Q: What does r²SCAN+rVV10 give for SiTe (space group #160)?
A: The heat of formation is 0.2 eV per atom.

Q: What does DFT-r2SCAN give for Ta6WMnFe8Sb8 (space group F-43m)?
A: The highest magnetic moment on any atom is 3.76 Bohr magnetons, the μ_0M_s is 0.09 T, the abs((N_↑ − N_↓)/(N_↑ + N_↓)) at E$_F$ is 100 % and the min(E$_{non}$-FM) − E$_{FM}$ is 5.2 meV per magnetic atom.